DFT results

[RPA@r2SCAN] zinc-blende GaN: energy difference ΔE with respect to the wurtzite phase = 5.91 meV per atom